First-principles data

Task: estimate the r2SCAN result for an O atom (bonded to 2 In and 2 Ga; 3.58 Å from the defect) at interstitial H (charge +1; as a hydroxyl; nearest metals Ga at 2.3 Å, In at 2.4 Å, Ga at 2.5 Å, In at 2.7 Å and Ga at 2.8 Å) in amorphous In-Ga mixed oxide with a molar In-to-Ga ratio of 1:5 (remark: not checked against measurements; a learned potential made the glass; without the cell's charged background, about 0.2 eV higher per unit of positive charge; with the core hole its sign may differ).
Answer: initial-state ΔBE(O 1s) vs. the O mean in the defect-free film 0.01 eV and initial-state O 1s core-level binding energy shift relative to the same atom in the defect-free structure 0.09 eV